DFT results

* amorphous InGaZnO4 of low density (4.75 g/cm³), O atom (bonded to 1 In, 1 Ga and 2 Zn; 3.11 Å from the defect) at interstitial H (charge -1; as H on metal; nearest metals Zn at 1.6 Å, In at 2.1 Å, Zn at 2.1 Å, Ga at 3.0 Å and In at 3.2 Å): DFT-r2SCAN (remark: not checked against measurements; a learned potential made the glass; usually not the lowest form at this charge; without the cell's charged background, about 0.2 eV higher per unit of positive charge; with the core hole its sign may differ) initial-state chemical shift of the O 1s binding energy from its mean in the defect-free film -0.41 eV, ΔE_B(O 1s, initial state) with respect to the same site in the defect-free cell 0.07 eV
* amorphous In-Ga-Zn oxide (In:Ga:Zn = 2:1:1), O atom (bonded to 2 In and 1 Zn; 3.77 Å from the defect) at interstitial H (charge +1; as a hydroxyl; nearest metals Zn at 2.3 Å, In at 2.6 Å, In at 2.7 Å, In at 2.9 Å and In at 2.9 Å): DFT-r2SCAN (remark: not checked against measurements; a learned potential made the glass; without the cell's charged background, about 0.2 eV higher per unit of positive charge; with the core hole its sign may differ) initial-state chemical shift of the O 1s binding energy from its mean in the defect-free film 0.18 eV, ΔE_B(O 1s, initial state) with respect to the same site in the defect-free cell -0.13 eV